With DFT (PBEsol), we obtain for MgHgS2 (Cm) a lowest optical-branch frequency at the BZ center (negative for an imaginary mode) of 48.72 cm^-1. With HSE06 hybrid DFT, we obtain for S3 Sc6 Se2 (C2/m, no. 12) a DOS near E_F (about ±0.4 eV) of 0.415 states/eV per atom. With SevenNet-0 (machine-learned potential), we obtain for Mn_Mg in MgRu2Ge2 (magnesium ruthenium germanide) (I4/mmm, no. 139) (1 in 5) a substitution energy E_sub of 1.57 eV. Calculations on HfZn3Al3 intermetallic (R-3m, no. 166) with HSE06 hybrid DFT yield a bulk elastic modulus of 83 GPa. With vdW-DF, we obtain for C_N (next to 2 Hf, 2 Ti and 2 Zr) in HfZr2TiN2 (hafnium zirconium titanium nitride) (Amm2, no. 38) (1 in 8) (remark: doubtful: it includes the strain energy of another functional's geometry) a substitution energy E_sub of 1.79 eV. Calculations on a barium zinc oxysulfide(110) slab (Pca21, no. 29) (10.2 Å film) with GAM (remark: doubtful: it includes the strain energy of another functional's geometry) yield a surface energy per unit area of 0.44 J m-2. Calculations on a neutral Ne interstitial in AuAg2In (P4/mmm) (32-atom cell, from the pure elements) with PET-OMat-S (machine-learned potential) yield a formation energy E_f of 2.70 eV. Calculations on a thin (101)-oriented layer of RuIrCu intermetallic (about 10 Å thick) with vdW-DF-C09 yield a DOS near E_F (about ±0.2 eV) of 0.984 states/eV per atom.